{"formula": "Rh", "sg": "Fm-3m", "case": "Y on Rh's site", "xc": "r2SCAN meta-GGA", "remark": "not checked against measurements", "Y defect formation energy (reference: elemental bulk Y) [eV]": -1.05}
{"formula": "Ir(111), with a quarter layer of O in fcc hollows (2×2)", "case": "surface Ir atom (bonded to 9 Ir, and to Cl of the adsorbate; 1.2 Å below the adsorbate-free surface's top heavy atom; one of 2 alike) beside intact adsorbed NbCl5, coverage 0.98 per nm²", "xc": "r2SCAN on r2SCAN+rVV10 geometries", "remark": "partly dissociated, with a bond stretched by over 18%; at best metastable, as a reacted form is lower; a bond of the surface opens", "Bader charge on Ir in the ground state [e]": 0.11, "Bader charge on Ir in the core-hole state, including the charge of the hole [e]": -0.06, "range of initial-state Ir 4f7/2 core-level shifts among like atoms (max − min) [eV]": 0.23}
{"formula": "monoclinic ZrO2", "sg": "P21/c", "case": "N on O's site next to Ti on Zr's site, charge 0, spin 1/2, on the O site with 3 Zr at a mean 2.09 Å, about C1 symmetry, nucleus: O with 3 Zr at 2.14 to 2.23 Å and 1 Ti at 2.35 Å, 2.91 Å from the atom with the most spin", "xc": "DD-PBE0 on HSE06 geometries", "remark": "this charge is never the stable one", "¹⁷O Fermi contact term [MHz]": -7.99, "anisotropic ¹⁷O hyperfine coupling constant b (A∥ = a + 2b) [MHz]": -3.04, "CQ(¹⁷O) [MHz]": -1.30, "spin-up minus spin-down electron count in the atom's Voronoi cell [electrons]": 0.018}
{"formula": "Pca2_1 Hf0.5Zr0.5O2(111) ferroelectric capacitor with Pt(111) electrodes under short-circuit boundary conditions", "case": "8 cation layers, ordered alloy, fcc Pt strained to match the film, abrupt interfaces, single domain, polarization referenced to cubic fluorite, layers numbered along the polarization direction", "xc": "r2SCAN+rVV10", "remark": "not checked against measurements; an electrode reconstructed", "layer-resolved out-of-plane cation–anion polar shift (cation layer 1) [Å]": 0.13, "layer-resolved out-of-plane cation–anion polar shift (cation layer 2) [Å]": 0.17, "layer-resolved out-of-plane cation–anion polar shift (cation layer 3) [Å]": 0.17, "layer-resolved out-of-plane cation–anion polar shift (cation layer 4) [Å]": 0.17, "layer-resolved out-of-plane cation–anion polar shift (cation layer 5) [Å]": 0.17, "layer-resolved out-of-plane cation–anion polar shift (cation layer 6) [Å]": 0.17}
{"formula": "non-crystalline In–Ga–Zn oxide with [In]:[Ga]:[Zn] = 10:1:1", "case": "O atom (bonded to 1 In, 1 Ga and 1 Zn at 1.84 to 2.14 Å), pristine, quenched model 5", "xc": "HSE06 on r2SCAN geometries", "remark": "such values missed their lab check; a learned potential made the glass; the sign means little, as η is near 1", "C_Q(¹⁷O) [MHz]": 3.77}
{"formula": "bare InP(110)", "case": "etch step *In + *PH2 + HBr(g) → *In-Br + PH3(g) (HBr turning PH2 into PH3; once the site has reacted with 2 HBr), 1.47 nm² cell", "xc": "ωB97M-V//r2SCAN+rVV10", "remark": "not checked against measurements; other bonds change too; the reference surface relaxed to a lower form", "reaction energy from the separated reactants to the separated products, at the best site found [eV]": -1.07}
{"formula": "GaN(0001) with three F for every four top Ga atoms", "case": "reaction Ga* + F* + SiH4(g) → GaH* + SiH3F(g) at a top Ga atom (originally bonded to 3 N and 3 F), A = 1.40 nm² per surface cell", "xc": "HSE06-D3(BJ)//r2SCAN+rVV10", "remark": "not checked against measurements; the polar slab has an unscreened field", "ligand-uptake reaction energy [eV]": -0.34}
{"formula": "IrSi", "sg": "Pnma", "case": "Rh migration by the vacancy mechanism, on Ir's site, paired with a vacancy of Ir, axes b < a < c", "xc": "PBEsol on r2SCAN geometries", "remark": "the same calculation in r2SCAN missed its lab check; an upper bound", "diffusion activation energy at constant vacancy concentration [eV]": 2.91}
{"formula": "gas-phase dissociative electron attachment e⁻ + Pt(CO)3(CNMe) → Pt(CO)3 + CNMe⁻ (as loosely held pieces)", "case": "CNMe: methyl isocyanide", "xc": "B2GP-PLYP-D3(BJ)//ωB97X-D3(BJ)", "remark": "not checked against measurements", "0 K thermochemical limit for the reaction [eV]": 1.17}
{"formula": "adatom of Ni on free-standing pentagonal monolayer PdS2", "xc": "r2SCAN+rVV10", "remark": "such values missed their lab check", "acceptor ionization energy (0/-) [eV]": 1.35, "acceptor level (0/-) below Ec [eV]": 0.09, "(0/-1) charge transition level relative to the vacuum level [eV]": -4.40}
{"formula": "hydroxylated β-Ga2O3(010), with 5.8 terminal OH and 5.8 bridging OH per nm²", "case": "reaction O-SnMe(NMe2)2* + H2O → O-SnMe(NMe2)(OH)* + HNMe2 (co-reactant's ligand exchange; following O-H* + SnMe(NMe2)3 → O-SnMe(NMe2)2* + HNMe2; the grafted Sn is bonded to one O and one OH of the surface), 1.37 nm² cell", "xc": "transition-state theory on RPBE//r2SCAN+rVV10", "remark": "r2SCAN+rVV10 missed its lab check on barriers; a higher saddle may lie on the way; the barrier may be largely the molecule's release from another site", "log10 of the reaction rate per free site in s⁻¹ from the gas at 1 Torr and 100 °C": -3.3, "log10 of the reaction rate per free site in s⁻¹ from the gas at 1 Torr and 200 °C": -2.3, "log10 of the reaction rate per free site in s⁻¹ from the gas at 1 Torr and 300 °C": -1.7, "log10 of the reaction rate per free site in s⁻¹ from the gas at 1 Torr and 400 °C": -1.2}
{"formula": "reactant complex (RC) for the insertion reaction SiH(CH3)3 + GeH2 → CH3Si(CH3)2GeH3 in the gas phase", "case": "calculated as a singlet", "xc": "PW6B95-D3(BJ)//ωB97X-D3(BJ)", "remark": "not checked against measurements", "H_rel (298 K, separated reactants as zero) [kJ mol⁻¹]": -58.8}
{"formula": "clean TiO2 anatase (101)", "case": "reaction Ti(OiPr)4 → Ti(OiPr)3* + OiPr* (dissociative adsorption), lateral cell area of 1.16 nm²", "xc": "ωB97M-V//r2SCAN+rVV10", "remark": "r2SCAN+rVV10 missed its lab check on barriers; a higher saddle may lie on the way; crowded by its periodic images; the saddle covers only a later part of the step; the saddle covers only part of the step", "reverse activation barrier Ea(rev) [eV]": 0.21}
{"formula": "interstitial Ti in a-SiCN:H with 21 at.% H", "case": "ground-state site in each structural model, averaged over models", "xc": "PBEsol on r2SCAN geometries", "remark": "not checked against measurements; the glass is a bond-switching model; the guest binds to a flaw of the glass in some cells", "transition level (2+/0) above Ev [eV]": 0.69}
{"formula": "heavily doped BP (F-43m) with 1.56% substitution of B by Si ([Si] = 6.7×10²⁰ cm⁻³)", "case": "periodic dopants in charge state q = 0, undoped lattice parameters from r2SCAN, w/o SOC", "xc": "LAK on r2SCAN geometries", "remark": "the same calculation in HSE06 missed its lab check", "calculated Eg(doped) − Eg(undoped), taken between host-like band edges [eV]": -0.051}
{"formula": "amorphous InGaZnO4", "case": "Ga atom (bonded to 4 O; 3.61 Å from the defect) at an O vacancy with one H 3.5 Å away (charge -1; as H on metal; the missing O was bonded to 3 In and 1 Ga; the metals nearest to the vacant site are In at 1.6 Å, In at 1.8 Å, In at 2.2 Å, Zn at 3.5 Å and Ga at 3.6 Å)", "xc": "r2SCAN meta-GGA", "remark": "such values missed their lab check; a learned potential made the glass; metals trap two of the electrons, and in HSE06 such forms are almost never as stable as charge +1", "⁷¹Ga quadrupole coupling constant (C_Q) [MHz]": -12.2, "EFG asymmetry parameter η": 0.48}